First-principles data

Compound  Space group  System  Theory  Remark  Result
Al2InGaO6  R3, no. 146  uniaxial [11-20] strain of +1.6%  PBEsol  doubtful  hole conductivity effective mass (directional harmonic mean) 1.666 m0
full-Heusler MoCo2Ge  -  -  PBE  -  DOS near E_F (about ±0.2 eV) 1.286 states/eV per atom; mean Fermi velocity ⟨v_F⟩ 1.515 10⁵ m/s; spin polarization around the Fermi energy -19.69 %; largest atomic spin magnetic moment 1.137 μ_B
HgCuBr2  P-4m2  -  RPBE+D3  -  DOS near E_F (about ±0.2 eV) 0.600 states/eV per atom; mean Fermi velocity ⟨v_F⟩ 2.429 10⁵ m/s
VWS2Se2  -  ultrathin sheet  PBEsol  -  average nearest-neighbor distance 2.387 angstrom; vertical distance between the top and bottom atoms 3.208 angstrom; cell length a 3.210 angstrom; unit-cell parameter b 5.563 angstrom; average nearest-neighbor distance at the 6-coordinate V site 2.419 angstrom
ordered In0.2Al0.8N  R-3m, no. 166  -1.5% equibiaxial strain in (0001)  SevenNet-l3i5 (machine-learned potential)  -  average volume per atom 9.1 Å³ per atom
AgF2  P4_2/mnm, no. 136  -  PBE+D3(BJ)  -  DOS near E_F (about ±0.2 eV) 0.607 states/eV per atom; energy difference ΔE with respect to the Pbca phase 18.90 meV/atom
NiAs-type ScTe  -  -  PBEsol  without LO-TO splitting  highest phonon wavenumber at q = 0 (without LO–TO splitting) 229 cm⁻¹
SmY  P63/mmc  -  PBEsol  not the ground state  E_form 0.02 eV/atom